Calculated properties

Within HSE06 ΔSCF on r2SCAN geometries, an O vacancy defect (VO) in ZnGaInO₄ (P2/m) (Ga and Zn ordered in rows, charge 0, on the O site with 2 Ga at 1.88 to 2.15 Å and 2 Zn at 1.97 Å, atom: O with 2 Ga at 1.86 to 1.92 Å and 2 Zn at 2.01 to 2.28 Å, 2.6 Å from the defect) (remark: such values missed their lab check) is found to have a ΔEB(O 1s) relative to the same site in the perfect lattice of 0.24 eV and an O 1s core-level binding energy shift relative to the average over O sites in the perfect crystal of 0.52 eV.